First-principles data

Q: What does RPBE ΔSCF on r2SCAN+rVV10 geometries give for a Cd atom (in CH3Cd; bonded to C, and to 3 Cu of the surface) of reacted CdMe2 (split into CH3Cd (on Cu) and CH3 (on Cu)) on bare Cu(111) slab (adsorbed at a surface density of 1.14 × 10¹⁴ per cm²) (remark: its lab check passed, but had no case like this; its calibration, in a metal, may not carry over; other products may be lower)?
A: The core-level Cd 3d5/2 binding energy (from the Fermi level, calibrated to one measured line) is 404.71 eV.